Ba₂Y₂Ge₂O (I4/mmm, #139) by PBEsol => formation energy from the elements -1.46 eV per atom